When PdCu2Sn2 (11-20) in P-6m2 (8.8 Å thick film) is calculated with r2SCAN meta-GGA, the work function Φ is 4.64 eV.

When an isolated sheet of NbCr2Se6 is calculated with mBEEF, the work function Φ is 5.79 eV.

When Cu2PSe4 (101) in I-42m (14.5 Å thick film) is calculated with r2SCAN+SOC, the work function Φ is 5.50 eV.

When a (100)-oriented slab of Ba3Sr2Pt (ca. 9 Å thick, in the ordered crystal's own setting, outermost Ba sites occupied by La) is calculated with r2SCAN meta-GGA, the work function Φ is 2.76 eV.

We ran r2SCAN meta-GGA on the (100) surface of LaRhNiAl2 in P4/nmm (6.4 Å film) and found that its work function Φ is 3.74 eV.

When the (101) surface of Rh4Pt5Zn in P4/mmm (5.4 Å film) is calculated with DFT (PBEsol), the work function Φ is 5.24 eV.

When Ti3InAl2 (101) in P4/mmm (8.4 Å thick film) is calculated with r2SCAN meta-GGA, the work function Φ is 3.84 eV.

We ran optB88-vdW on BaIr2Sn2 (100) in I4/mmm (6.7 Å thick film) and found that its work function Φ is 3.12 eV.

When the (010) surface of Nb2TiC3 in C2/m (9.3 Å film) is calculated with r2SCAN meta-GGA, the work function Φ is 3.74 eV.

We ran MGGAC on the (101) surface of Sc5RhIn4 in P4/mmm (12.5 Å film) (remark: doubtful) and found that its work function Φ is 3.59 eV.

We ran HSE06 hybrid DFT on Y5N (11-20) in R-3m (6.9 Å thick film) and found that its work function Φ is 3.01 eV.

We ran r2SCAN+SOC on the (010) surface of Mg2La3Pt2AuIn in Amm2 (6.6 Å film) and found that its work function Φ is 2.76 eV.